First-principles data

| Formula | Symmetry | System | Theory | Remark | Result |
|---|---|---|---|---|---|
| homogeneous gas reaction in which NbH3Cl2 and AlH3 swap ligands to yield NbH4Cl and AlH2Cl | - | - | ωB97M-V//ωB97X-D3(BJ) | not checked against measurements | reaction enthalpy at 298 K 44.1 kJ/mol; Gibbs energy of reaction at 100 °C and 1 bar 35.7 kJ/mol; Gibbs energy of reaction at 200 °C and 1 bar 33.2 kJ/mol; Gibbs energy of reaction at 300 °C and 1 bar 30.6 kJ/mol; Gibbs energy of reaction at 400 °C and 1 bar 28.0 kJ/mol |
| amorphous In-Zn oxide (In:Zn = 1:1) | - | Zn atom (bonded to 4 O; 3.42 Å from the defect) at interstitial H (charge -1; as H on metal; nearest metals Zn at 1.6 Å, In at 2.0 Å, Zn at 2.4 Å, Zn at 2.7 Å and Zn at 3.1 Å) | LAK on r2SCAN geometries | such values missed their lab check; a learned potential made the glass; usually not the lowest form at this charge; includes a lasting rearrangement of the glass; the sign means little, as η is near 1 | quadrupole coupling C_Q of ⁶⁷Zn -14.5 MHz |
| hexagonal La2O3 | P-3m1 | N on O's site next to Si on La's site, charge +3, spin 1/2, on the O site with 4 La at a mean 2.39 Å, about C1 symmetry, nucleus: O with 1 Si at 1.64 Å and 3 La at 2.43 to 2.59 Å, 2.75 Å from the atom with the most spin | PBEsol on HSE06 geometries | - | isotropic ¹⁷O hyperfine coupling a -3.81 MHz; axial ¹⁷O hyperfine coupling b (A∥ = a + 2b) -3.25 MHz; quadrupole coupling eQVzz/h of ¹⁷O -1.98 MHz; net spin on the atom (in its Voronoi cell) 0.020 electrons |
| Ge | - | complex of substitutional sulfur and substitutional aluminum, at the measured lattice, charge 0, spin 1/2, about C3v symmetry, nucleus: Ge with 4 Ge at 2.45 Å, 7.92 Å from the atom with the most spin, mean of 6 alike | DD-PBE0 on HSE06 geometries | the cell is far too small for this state; sensitive to the k-mesh | net spin on the atom (in its Voronoi cell) 0.009 electrons |